Task: estimate the DFT-HSE06 result for a single N-for-O substitution in an amorphous InGaZnO4 model obtained by cooling at 270 K ps⁻¹ (O site coordinated by one Ga (1.83 Å), one Zn (2.02 Å) and two In (2.14, 2.21 Å) in the pristine host) (remark: a learned potential made the glass; not checked against measurements, and a related check on crystals missed; a single hole may be bound too weakly; one site in one model).
Answer: (+/0) CTL below the CBM 1.21 eV, (0/−) CTL below the CBM 1.24 eV, (+/0) CTL above the VBM 1.41 eV and (0/−) CTL above the VBM 1.39 eV

Task: estimate the DFT-HSE06 result for oxygen vacancy in amorphous In–Ga–Zn–O (In:Ga:Zn = 1:4:1) (averaged over 4 sites with 2 Ga and 1 Zn around the O site) (remark: a learned potential made the glass; not checked against measurements; the RPA puts such levels lower in energy; some of its traps are shallow in r2SCAN, and may ionise in a larger cell).
Answer: (2+/0) CTL below the CBM 0.32 eV, depth of the ε(+2/0) transition level below the CBM, after any downhill hop at each charge 0.10 eV and Ec − Et(+2/0), both charges kept at one site 0.32 eV

Q: What does DFT-HSE06 give for self-trapped holes (a peroxide at charge +2) in amorphous In-Ga-Zn oxide (In:Ga:Zn = 3:2:1) (on atoms within a few Å of an O site at the top of the valence band, originally bonded to Ga at 1.80 Å, Zn at 2.03 Å, In at 2.11 Å) (remark: a learned potential made the glass; not checked against measurements, and a related check on crystals missed; one site in one model)?
A: The (2+/0) CTL below the CBM is 1.68 eV and the (2+/0) CTL above the VBM is 0.50 eV.

Task: estimate the HSE06 (relaxed in HSE06) result for oxygen interstitial (O_i) in a-In-Ga-Zn-O with In:Ga:Zn = 1:1:2 (local structure when q = 0: peroxide unit, O–Ga/O–Zn = 1.96/2.06 Å for one O and 1.88/1.93 Å for the other) (remark: a learned potential made the glass; not checked against measurements, and a related check on crystals missed; the RPA puts such levels lower in energy; one site in one model).
Answer: (0/2−) CTL below the CBM 1.42 eV

Q: What does DFT-r2SCAN give for N_O in amorphous In-Ga-Zn-O (In:Ga:Zn = 1:3:2) (oxygen position formerly bound to one gallium (1.87 Å) and two indium atoms (2.07, 2.07 Å)) (remark: a learned potential made the glass; not checked against measurements, and a related check on crystals missed; the RPA puts such levels lower in energy; one site in one model)?
A: The (+/−) CTL below the CBM is 1.04 eV.

Q: What does HISS give for Cl_O in amorphous In-Ga-Zn-O (In:Ga:Zn = 1:1:4) (O site with Ga–O = 1.84 Å, Zn–O = 1.99, 2.25 Å and In–O = 2.18 Å before defect formation) (remark: a learned potential made the glass; not checked against measurements; one site in one model)?
A: The (+/−) CTL below the CBM is -0.15 eV.

Task: estimate the DFT-HSE06 result for interstitial O in amorphous In-Zn oxide (In:Zn = 2:1) (at a site where it rests at charge 0 as a peroxide ion, with O bonded to Zn at 2.02 Å, In at 2.31 Å, and O bonded to In at 2.12 Å, Zn at 2.15 Å, Zn at 2.16 Å) (remark: a learned potential made the glass; not checked against measurements, and a related check on crystals missed; a single hole may be bound too weakly; one site in one model; a lower form of another sort isn't counted).
Answer: (0/−) CTL below the CBM -0.05 eV, (−/2−) CTL below the CBM 1.02 eV, (0/−) CTL above the VBM 1.89 eV and (−/2−) CTL above the VBM 0.82 eV

Q: What does HSE06 (relaxed in HSE06) give for N_O in amorphous In-Ga-Zn-O (In:Ga:Zn = 5:1:3) (O site coordinated by one Ga (1.92 Å), one Zn (2.14 Å) and two In (2.26, 2.28 Å) in the pristine host) (remark: a learned potential made the glass; not checked against measurements, and a related check on crystals missed; one site in one model)?
A: The (+/0) CTL below the CBM is 0.15 eV, the (0/−) CTL below the CBM is 1.16 eV, the (+/−) CTL above the VBM is 1.50 eV, the (+/0) CTL above the VBM is 2.01 eV and the (0/−) CTL above the VBM is 1.00 eV.

Task: estimate the DFT-r2SCAN result for F on O's site in amorphous Ga2O3 (at an O site originally bonded to Ga at 1.82 Å, Ga at 1.84 Å, Ga at 1.89 Å) (remark: a learned potential made the glass; not checked against measurements; one site in one model; the ion has left its site, so it's more like an interstitial near a neutral vacancy).
Answer: (+/−) CTL below the CBM -0.20 eV

Q: What does dielectric-dependent range-separated hybrid r2SCAN give for Ge-for-N substitution in a suspended h-BN monolayer (remark: the conduction band edge is a weakly bound state; such values missed their lab check)?
A: The (+/0) CTL below the CBM is 5.90 eV and the (0/−) CTL below the CBM is 3.23 eV.

Task: estimate the HISS result for N on O's site in amorphous In-Zn oxide (In:Zn = 5:1) (at an O site originally bonded to Zn at 1.86 Å, Zn at 1.98 Å, In at 2.04 Å) (remark: a learned potential made the glass; not checked against measurements, and a related check on crystals missed; a single hole may be bound too weakly; one site in one model).
Answer: (+/0) CTL below the CBM 0.89 eV, (0/−) CTL below the CBM -0.21 eV, (+/0) CTL above the VBM 1.92 eV and (0/−) CTL above the VBM 3.02 eV

Task: estimate the HSE06 (relaxed in HSE06) result for interstitial H in amorphous In-Ga oxide (In:Ga = 1:1) (180-atom sample no. 7) (remark: a learned potential made the glass; not checked against measurements; the RPA puts such levels lower in energy).
Answer: E_CBM − ε(+1/-1) for the lowest-energy site at each q (hydride only at q = -1) -1.06 eV and thermodynamic (+1/-1) level measured downwards from the conduction band minimum, with the site optimized separately for each charge state -0.61 eV

Q: What does DFT-r2SCAN give for amorphous indium zinc oxide (In:Zn = 1:2 in atomic ratio) with interstitial oxygen (at a site where it rests at charge 0 as a peroxide ion, with O bonded to Zn at 1.97 Å, In at 2.09 Å, and O bonded to Zn at 2.06 Å, Zn at 2.12 Å, Zn at 2.18 Å) (remark: a learned potential made the glass; not checked against measurements, and a related check on crystals missed; a single hole may be bound too weakly; one site in one model; a lower form of another sort isn't counted)?
A: The (0/−) CTL below the CBM is 0.18 eV, the (−/2−) CTL below the CBM is 0.40 eV, the (0/−) CTL above the VBM is 0.74 eV and the (−/2−) CTL above the VBM is 0.51 eV.

Task: estimate the DD-PBE0 result for amorphous indium zinc oxide (In:Zn = 1:3 in atomic ratio) with interstitial oxygen (at a site where it rests at charge 0 as a peroxide ion, with O bonded to Zn at 1.94 Å, Zn at 2.08 Å, Zn at 2.15 Å, and O bonded to Zn at 1.99 Å, Zn at 2.14 Å, Zn at 2.29 Å) (remark: a learned potential made the glass; not checked against measurements, and a related check on crystals missed; one site in one model; includes a lasting rearrangement of the glass).
Answer: (0/2−) CTL below the CBM 0.83 eV and (0/2−) CTL above the VBM 1.95 eV

Q: What does DFT-r2SCAN give for F_O in amorphous In-Ga-Zn-O (In:Ga:Zn = 2:2:1) (at the oxygen site whose three bonds to indium measured 2.05, 2.07 and 2.14 Å before defect formation) (remark: a learned potential made the glass; not checked against measurements; one site in one model; includes a lasting rearrangement of the glass)?
A: The (+/−) CTL below the CBM is -1.04 eV.

Task: estimate the DFT-HSE06 result for one N atom replacing one O atom in amorphous In-Ga oxide (In:Ga atomic ratio 1:2) (at the oxygen site whose three bonds to gallium measured 1.88, 1.91 and 1.95 Å before defect formation) (remark: a learned potential made the glass; not checked against measurements, and a related check on crystals missed; the RPA puts such levels lower in energy; one site in one model).
Answer: (+/−) CTL below the CBM 1.09 eV

Q: What does DFT-r2SCAN give for oxygen interstitial (O_i) in a-In-Ga-Zn-O with In:Ga:Zn = 1:2:1 (site forming a peroxide in charge state 0, one O bonded to Ga (1.89 Å) and Zn (2.09 Å), the other to Zn (2.03 Å) and In (2.16 Å)) (remark: a learned potential made the glass; not checked against measurements, and a related check on crystals missed; a single hole may be bound too weakly; one site in one model; a lower form of another sort isn't counted)?
A: The (0/−) CTL below the CBM is 0.42 eV, the (−/2−) CTL below the CBM is 1.56 eV, the (0/−) CTL above the VBM is 1.32 eV and the (−/2−) CTL above the VBM is 0.18 eV.

Q: What does HSE06 (relaxed in HSE06) give for oxygen interstitial (O_i) in a-In-Ga-Zn-O with In:Ga:Zn = 2:1:3 (at a site where it rests at charge 0 as a peroxide ion, with O bonded to Zn at 1.99 Å, Zn at 2.01 Å, Zn at 2.41 Å, and O bonded to Zn at 2.05 Å, Zn at 2.18 Å, In at 2.27 Å) (remark: a learned potential made the glass; not checked against measurements, and a related check on crystals missed; the RPA puts such levels lower in energy; one site in one model; includes a lasting rearrangement of the glass)?
A: The (0/2−) CTL below the CBM is 0.56 eV.

Task: estimate the DFT-HSE06 result for hydrogen interstitial (H_i) in a-In-Ga-Zn-O with In:Ga:Zn = 4:2:3 (mean of the samples) (remark: a learned potential made the glass; not checked against measurements; the RPA puts such levels lower in energy).
Answer: E_CBM − ε(+1/-1) for the lowest-energy site at each q (hydride only at q = -1) -0.96 eV

Q: What does DD-PBE0 give for oxygen vacancy in amorphous In–Ga–Zn–O (In:Ga:Zn = 2:3:1) (174-atom model no. 2) (remark: a learned potential made the glass; not checked against measurements)?
A: The thermodynamic (+2/0) level measured downwards from the conduction band minimum, with the site optimized separately for each charge state is 0.16 eV.

Q: What does HSE06 (relaxed in HSE06) give for F_O in amorphous In-Ga-Zn-O (In:Ga:Zn = 2:1:1) (O site with initial bond lengths O–Ga = 1.86 and 1.88 Å, O–Zn = 2.10 Å, O–In = 2.14 Å) (remark: a learned potential made the glass; not checked against measurements; one site in one model; includes a lasting rearrangement of the glass)?
A: The (+/−) CTL below the CBM is -1.44 eV.

Q: What does DFT-HSE06 give for oxygen interstitial (O_i) in a-In-Ga-Zn-O with In:Ga:Zn = 3:1:1 (at a site where it rests at charge 0 as a peroxide ion, with O bonded to In at 2.16 Å, In at 2.26 Å, In at 2.42 Å, and O bonded to In at 2.23 Å, In at 2.30 Å, In at 2.35 Å) (remark: a learned potential made the glass; not checked against measurements, and a related check on crystals missed; the RPA puts such levels lower in energy; one site in one model)?
A: The (0/2−) CTL below the CBM is 0.41 eV.

Task: estimate the DFT-HSE06 result for oxygen vacancy in amorphous gallium–zinc oxide (Ga:Zn atomic ratio 1:5) (mean across 10 O positions with 4-fold coordination by Zn) (remark: a learned potential made the glass; not checked against measurements; the RPA puts such levels lower in energy).
Answer: (2+/0) CTL below the CBM 0.42 eV, depth of the ε(+2/0) transition level below the CBM, after any downhill hop at each charge 0.15 eV and Ec − Et(+2/0), both charges kept at one site 0.46 eV

Q: What does HISS give for interstitial O in amorphous In-Ga-Zn oxide (In:Ga:Zn = 2:1:2) (at a site where it rests at charge 0 as a peroxide ion, with O bonded to Zn at 1.95 Å, In at 2.14 Å, and O bonded to In at 2.17 Å, In at 2.34 Å) (remark: a learned potential made the glass; not checked against measurements, and a related check on crystals missed; a single hole may be bound too weakly; one site in one model)?
A: The (0/−) CTL below the CBM is 0.37 eV, the (−/2−) CTL below the CBM is 1.42 eV, the (0/−) CTL above the VBM is 2.96 eV and the (−/2−) CTL above the VBM is 1.90 eV.